Calculated properties

Ge3 Ni1 Y1(100) (Cmmm), thickness t = 6.1 Å by r2SCAN meta-GGA => density of states within about 0.2 eV of the Fermi level 0.531 states/eV per atom
Br1 F6 Rb1(11-20) (R-3m), thickness t = 7.8 Å by TASK => ionization energy 8.40 eV